First-principles data

Cu on Hf's site in monoclinic HfO2 [P21/c] (charge 0, spin 1/2, about C1 symmetry, nucleus: Hf with 7 O at 2.06 to 2.16 Å, 2.06 Å from the atom with the most spin) was studied in DD-PBE0 on HSE06 geometries (remark: hardly checked against measurements for such a metal; a lower, rearranged state exists; the isotropic part lacks core polarization), where its isotropic component of the ¹⁷⁷Hf hyperfine tensor equals -23.4 MHz and its axial part (A∥ − A_iso)/2 of the ¹⁷⁷Hf hyperfine tensor equals 0.65 MHz.